According to DFT (r2SCAN), Ni3La2 in Cmce, no. 64 (remark: elastically unstable) has a density ρ of 7.95 g/cc. At the DFT (r2SCAN) level, AuRhNi2 in P4/mmm, no. 123 shows a volume-specific absorption cross-section σ_abs/V of a small sphere in H₂O (400–700 nm) of 15 μm²/μm³ and a volume-specific absorption cross-section σ_abs/V of a small sphere in H₂O (700–1350 nm) of 2.8 μm²/μm³.